We ran r2SCAN on Co$_{4}$HfAs$_{2}$ (No. 136) and found that its net magnetization is 0.85 Bohr magnetons per atom.

We ran PBEsol on a neutral Cl vacancy in Sr2CoO2Cl2 (I4/mmm) (35-atom cell, from the pure elements) and found that its ΔE$_{f}$ is 3.19 eV.

We ran r2SCAN on a neutral $\mathrm{Zn_{Si}}$ center in ZnNi$_{3}$Si$_{2}$ (No. 191) (36 atoms per supercell) and found that its average outward displacement of the defect's nearest neighbors is 0.072 Å and its maximum atomic displacement in the host lattice is 0.076 Å.

We ran PET-MAD-S 1.6 (machine-learned potential) on a neutral Te vacancy (site 3 of 3) in Pb8Se3Te5 (Pmm2) (32-atom cell, from the pure elements) and found that its ΔE$_{f}$ is 2.56 eV.

When a $\mathrm{Y_{La}}$ center (site 2 of 2) in GaLa$_{5}$Te$_{8}$ (No. 82) (site fraction 1/10) is calculated with DD-r2SCANH, the calculated max. energy gap near E$_{F}$ is 1.579 eV and the calculated HOMO-LUMO gap is 1.579 eV.

We ran r2SCAN+D3(BJ)-ATM on a neutral $\mathrm{Sn_{Sb}}$ center in a sheet of BiSnSbTe$_{4}$ (28 atoms per supercell) and found that its calculated max. energy gap near E$_{F}$ is 0.668 eV and its calculated HOMO-LUMO gap is 0.000 eV.

We ran r2SCAN on the (010) surface plane of Sn$_{4}$Cu$_{2}$Ni (No. 12) (film thickness 10.3 Å) and found that its E$_{surf}$ is 0.86 J m-2.

We ran B3PW91 on a neutral $\mathrm{V_{As}}$ center (next to 4 Ga) in ordered In$_{0.25}$Ga$_{0.75}$P$_{0.5}$As$_{0.5}$ (No. 156) (32 atoms per supercell) and found that its calculated max. energy gap near E$_{F}$ is 0.388 eV and its calculated HOMO-LUMO gap is 0.000 eV.

We ran r2SCAN+SOC on a neutral Al-on-Zn antisite in Y3Zn2Al3 (Cmcm) (48-atom cell, from the pure elements) (remark: doubtful: it includes the strain energy of another functional's geometry) and found that its ΔE$_{f}$ is -0.05 eV.

When ordered Ta$_{0.5}$Nb$_{0.5}$N (No. 164) is calculated with PBEsol, the D(E) averaged from about 0.4 eV below to about 0.4 eV above E$_{F}$ is 0.284 states/eV per atom, the shear modulus (VRH average) is 205.4 GPa, the aggregate Young's modulus Y (VRH) is 513.3 GPa, the elastic stiffness c11 is 523.1 GPa, the elastic stiffness c12 is 275.3 GPa and the elastic stiffness c13 is 168.1 GPa.

When a freestanding sheet of SnHf$_{3}$Se$_{8}$ (No. 10) (2 layers thick) is calculated with r2SCAN+D3(BJ), the E$_{vac}$ − E$_{VBM}$ is 6.06 eV.

When a $\mathrm{Ni_{Al}}$ center (next to 2 Al and 10 Pt) in Al$_{3}$Pt$_{5}$ (No. 55) (site fraction 1/12) is calculated with MS1 (remark: doubtful: it includes the strain energy of another functional's geometry), the substitution energy E$_{sub}$ is 2.23 eV.

When the (10$\bar{1}$0) surface plane of CsIBr$_{2}$ (No. 166) (film thickness 14.8 Å) is calculated with LDA, the E$_{vac}$ − E$_{VBM}$ is 6.00 eV.

We ran LDA on a neutral $\mathrm{V_{Y}}$ center (site 2 of 4) in Y$_{8}$C$_{4}$Bi (No. 12) (26 atoms per supercell) and found that its D(E) averaged from about 0.4 eV below to about 0.4 eV above E$_{F}$ is 0.684 states/eV per atom.

When NiRuY$_{2}$ (No. 123) is calculated with PBEsol, the elastic stiffness c44 is 39.24 GPa, the Poisson's ratio (Hill) is 0.308, the longitudinal acoustic velocity (polycrystalline average) is 4.783 km s⁻¹, the shear sound speed (polycrystalline) is 2.521 km s⁻¹ and the Debye temperature from elastic constants is 315.9 K.

We ran PBEsol+DMFT on Pt$_{4}$MnLa$_{2}$Si$_{3}$ (No. 115) (remark: not the ground state) and found that its long-time d-shell moment in the paramagnet (maximum over sites) is 3.575 μ_B and its largest instantaneous d-shell magnetic moment is 3.727 μ_B.

When La$_{6}$SbBiAs$_{4}$ (No. 5) is calculated with PET-OMAD-S (machine-learned potential), the shear sound speed (polycrystalline) is 1.812 km s⁻¹ and the Debye temperature from elastic constants is 193.2 K.

We ran r2SCAN+D3(BJ) on HfSSe (No. 156) and found that its a-axis length is 3.682 Å and its length of lattice vector c is 30.17 Å.

When the (010) surface plane of ordered Mg$_{0.25}$Cd$_{0.75}$Te (No. 8) (film thickness 11.5 Å) is calculated with SOGGA (remark: doubtful: it includes the strain energy of another functional's geometry), the E$_{surf}$ is 0.26 J m-2.

We ran r2SCAN on ZnCdHgO3 (C2/m) and found that its conduction-band effective mass is 0.26 m_0.

When MoTiS$_{4}$ (No. 8) is calculated with r2SCAN+D3(BJ), the a-axis length is 12.10 Å, the unit-cell parameter b is 3.242 Å, the length of lattice vector c is 11.30 Å, the crystal density is 4.128 g/cm³, the average nearest-neighbor distance is 2.401 Å and the conventional unit cell angle β is 99.04 °.

When the (10$\bar{1}$1) surface plane of Ag$_{3}$Pt$_{2}$ (No. 166) (film thickness 4.8 Å) is calculated with r2SCAN+SOC, the D(E) averaged from about 0.2 eV below to about 0.2 eV above E$_{F}$ is 0.506 states/eV per atom.

When the (11$\bar{2}$0) surface plane of GeS (No. 160) (film thickness 9.4 Å) is calculated with HSE06@PBE, the calculated band-gap energy is 1.06 eV. Experiment gives bulk GeS (Pnma) a band gap of 1.7 eV (approximate value).

When the (101) surface of Rh4PtGa5 (P4/mmm) (8.6 Å film) is calculated with PBEsol, the work function Φ is 4.21 eV.

We ran LDA on the (11$\bar{2}$0) surface plane of Ag$_{2}$CaSe$_{2}$ (No. 164) (film thickness 4.3 Å) (remark: doubtful: it includes the strain energy of another functional's geometry) and found that its E$_{surf}$ is 0.56 J m-2.

We ran HSE06 on the (010) surface plane of AlCu$_{2}$Co (No. 12) (film thickness 5.4 Å) (remark: doubtful) and found that its electron spin polarization in an energy window around E$_{F}$ is -3.80 %.

When a neutral $\mathrm{V_{As}}$ center (site 5 of 5) in Ga$_{4}$In$_{2}$PAs$_{5}$ (No. 8) (36 atoms per supercell) is calculated with HSE06, the calculated max. energy gap near E$_{F}$ is 0.668 eV and the calculated HOMO-LUMO gap is 0.000 eV.

When Ca substituting for K in KTaO3 (Pm-3m) (1 in 8) is calculated with r2SCAN, the a-axis length is 3.989 Å, the average bond length at the dopant site (12 nearest neighbors) is 2.754 Å and the per-atom volume change ΔV/V$_{0}$ is -0.119 %.

When the (11$\bar{2}$0) surface plane of Ag$_{2}$LaCa$_{2}$Ge$_{2}$ (No. 166) (film thickness 11.4 Å) is calculated with vdW-DF3-opt2 (remark: doubtful: it includes the strain energy of another functional's geometry), the E$_{surf}$ is 1.02 J m-2.

We ran r2SCAN on a neutral $\mathrm{V_{Hg}}$ center (site 3 of 4) in Hg$_{4}$Mg$_{2}$Se$_{3}$Te$_{3}$ (No. 1) (36-atom supercell, referenced to the pure elements) (remark: doubtful) and found that its ΔE$_{f}$ is 1.83 eV.

We ran MACE-MPA-0 (machine-learned potential) on Zn$_{2}$Au$_{3}$Cu$_{3}$Y$_{8}$ (No. 139) and found that its atomic volume is 22.6 Å³ per atom.

We ran SevenNet-0 (machine-learned potential) on the (100) surface of Cu5Ge (C2/m) (7.6 Å film) and found that its E$_{surf}$ is 1.35 J m-2.